First-principles data

Within r²SCAN, ZrAuZn2 [F-43m, no. 216] is found to have a plasma frequency of 5.23 eV, an RMS Fermi velocity of 7.57 ×10⁵ m/s and a ρ·λ of 13.6 ×10⁻¹⁶ Ω m². Within r²SCAN, Tc8N [P-3m1, no. 164] is found to have an imaginary part of the interband dielectric function at 0.5 eV of 140, an imaginary part of the interband dielectric function at 0.75 eV of 73, an imaginary part of the interband dielectric function at 1 eV of 50, an imaginary part of the interband dielectric function at 1.25 eV of 37, an imaginary part of the interband dielectric function at 1.5 eV of 34 and an imaginary part of the interband dielectric function at 2 eV of 34.